Calculated properties

Q: What does r²SCAN+rVV10//rev-vdW-DF2 give for the reaction SiH3CH3* → CH3* + SiH3* on Si-terminated IrSi(011) (axes b < a < c) precovered with 3.2 (Cp) per nm² (1.57 nm² of surface per periodic cell) (remark: the same calculation in rev-vdW-DF2 missed its lab check on clean surfaces' barriers; only an estimate, as no saddle converged; the clean surface's cell may differ in width; it binds differently on the clean surface)?
A: The energy of the transition state less that on the clean surface, both relative to the gas is 0.44 eV.

Q: What does ωB97M-V/SMD//B3LYP-D4 with no outer waters give for the aqueous-phase ligand substitution [Cd(H2O)7]²⁺ + C2H6O7P2²⁻ → [Cd(C2H6O7P2)(H2O)4] + 3 H2O (ligand, in any protonation state: 1-hydroxyethane-1,1-diphosphonate) (remark: this method missed its lab check; the method's mean absolute error on like measurements is 8.1 log units)?
A: The log10 of the binding constant at 25 °C is 14.3 and the standard Gibbs energy of reaction at 25 °C is -81.4 kJ/mol.

Task: estimate the LC-ωPBE-D3(BJ)/SMD//B3LYP-D4 result for the aqueous cleavage of the Al-O bond of [C2H8AlO8]⁺ (SMILES O=C1[O][Al+:1](<-[OH2])(<-[OH2])(<-[OH2])(<-[OH2:2])[O]C1=O, between its mapped atoms) by water (H₂O/H₂O exchange in pure water, 3 explicit waters in addition to the reactants) (remark: this method missed its lab check).
Answer: Gibbs energy of the reactant complex relative to the separated reactants (25 °C) -14.4 kJ/mol, Gibbs energy of the transition state relative to the separated reactants (Al-O breaks, 25 °C) 19.8 kJ/mol and Gibbs energy of the product complex relative to the separated reactants (25 °C) -20.0 kJ/mol

Q: What does transition-state theory on ωB97M-V//r²SCAN+rVV10 give for the reaction Si(nBu)(OH)3 → Si(nBu)(OH)2* + OH* (Si(nBu)(OH)3 = butyltrihydroxysilane) on amorphous HfO2 with 6.7 OH per nm² (1.19 nm² cell, gas at 10 Pa) (remark: r2SCAN+rVV10 missed its lab check on sticking probabilities; one patch of a glass that a learned potential made; other bonds change too; with estimated vibrations)?
A: The log10 of the rate constant of the reaction from the adsorbed state in s⁻¹ (250 °C) is 5.8.

Q: What does GGA-PBEsol give for O at the symmetric tilt GB in hcp Ru with boundary plane (10-11) and tilt axis [1-210] (solute coverage 1.52 atoms/nm²) (remark: the same calculation in r2SCAN missed its lab check)?
A: The segregation energy from its most stable site in bulk Ru (negative if bound) (most stable site) is -0.88 eV.

Task: estimate the rev-vdW-DF2//r²SCAN+rVV10 result for the reaction Ru(tmm)(CO)3 → Ru(tmm)(CO)2* + CO* (Ru(tmm)(CO)3 = tricarbonyl(trimethylenemethane)ruthenium) at a full inhibitor layer of acetic acid (bound by AcOH → C2H3O2* + ½ H2; 6.8 per nm²), less one molecule per cell, on bare cobalt(0001) (cell footprint 1.47 nm²) (remark: not checked against measurements; from a constrained structure, not a true saddle; the inhibitors move aside, over an unknown barrier; the top may be a constrained point on the way into the layer).
Answer: transition-state energy (relative to the separated reactants) 1.91 eV and shift of the transition-state energy by the inhibitor (inhibited less uninhibited surface, each at its best site) 4.32 eV

Q: What does HSE06 at r²SCAN's lattice give for N at the O position next to Zr at the Si position in α-quartz SiO2 (charge +2, C1 symmetry, local vibrational mode: the only one, mainly a stretch of O-N) (remark: its lab check passed, but had no case like this; may lie within the host's longitudinal optical band)?
A: The harmonic wavenumber is 1386 cm-1.

Q: What does DD-PBE0 on HSE06 geometries give for Hf on In's site next to a vacancy of In in InGaZnO4 (space group P2/m) (Ga and Zn ordered in rows, charge -1, spin 1/2, on the In site with 6 O at a mean 2.19 Å and the In site with 6 O at a mean 2.19 Å, about C1 symmetry, nucleus: Hf with 6 O at 1.96 to 2.25 Å, part of the defect, 5.24 Å from the atom with the most spin)?
A: The net spin on the atom (in its Voronoi cell) is 0.000 electrons.

Q: What does HSE06 on r²SCAN geometries give for an O atom (bonded to 2 In and 2 Zn; 2.42 Å from the defect) at an O vacancy (charge +2; the missing O was bonded to 4 In; nearest metals In at 1.7 Å, In at 2.1 Å, In at 2.3 Å, In at 2.5 Å and Zn at 3.2 Å) in amorphous In-Ga-Zn-O (In:Ga:Zn = 5:1:6) (remark: such values missed their lab check; a learned potential made the glass; includes a lasting rearrangement of the glass)?
A: The quadrupole coupling C_Q of ¹⁷O is 2.02 MHz.

Q: What does rev-vdW-DF2 give for an R-type WSe2 homobilayer with AbA BcB stacking (under -4% biaxial strain, stacking listed bottom to top, anions in uppercase) (remark: not checked against measurements; sensitive to the choice of valence shells)?
A: The interlayer spacing between the facing atomic planes is 3.248 Å.

Q: What does GGA-PBEsol give for vacancy-compensated Sc-doped Pca2₁ Hf0.5Zr0.5O2, Sc on 6.25% of cation sites and vacancies on 1.56% of O sites (zero stress, single Hf15Zr15Sc2O63 SQS, single domain, axis 1 ∥ long axis, axis 3 ∥ P (fluorite reference)) (remark: not checked against measurements)?
A: The piezoelectric constant e33 is -1.26 C/m², the piezoelectric constant e31 is -1.29 C/m², the piezoelectric constant e32 is -1.45 C/m², the piezoelectric constant e15 is -0.20 C/m² and the piezoelectric constant e24 is 0.70 C/m².

Q: What does GGA-PBEsol give for the band of the Ge-H stretch of GeH bonded to three Ge (3 modes per cell) at the reacting site after the step O-H* + HfCl4 → O-HfCl3* + HCl on Ge(100)-2×1 saturated with one OH and one H per dimer (OH groups aligned on one side of the row) (cell covering 1.3 square nanometres) (remark: the product may have lower forms)?
A: The harmonic wavenumber (intensity-weighted mean) is 2034 cm-1.

Q: What does r²SCAN-D4//PBE0-D3(BJ) give for the gas-phase reaction TeH(NEtMe) → TeH(NHMe) + C2H4 (remark: not checked against measurements)?
A: The activation enthalpy at 298 K (one step) is 232.8 kJ/mol.

Q: What does r²SCAN+rVV10 give for monoclinic (P21/c) ZrO2 with Ce on 6.25% of the cation sites (clamped to the polar phase's (001) plane at +1% biaxial strain, in its own lowest orientation, one quasi-random Zr30Ce2O64 cell) (remark: not checked against measurements)?
A: The energy relative to the polar Pca21 film is -20.6 meV per formula unit.

Q: What does B3LYP-D4/C-PCM with no outer waters give for the monocation [Ce(NO3)(OH)(H2O)6]⁺ in water solution (distorted tricapped trigonal prismatic, doublet, ligand bound by 2 O; ligand, in any protonation state: nitrate)?
A: The shortest bond length from Ce to the ligand's O is 2.733 Å, the longest bond length from Ce to the ligand's O is 2.854 Å, the bond length from Ce to hydroxide is 2.239 Å, the shortest bond length from Ce to water is 2.604 Å and the longest bond length from Ce to water is 2.679 Å.

Task: estimate the optB88-vdW//rev-vdW-DF2 result for CH3C(CH2)OH(ads) → CH3C(CH)OH(ads) + H(ads) on RhAl(110) with mixed Al/Rh termination (remark: the same calculation in rev-vdW-DF2 missed its lab check).
Answer: activation barrier from the adsorbed reactant 0.57 eV and energy of the transition state relative to the gas-phase reactant -0.48 eV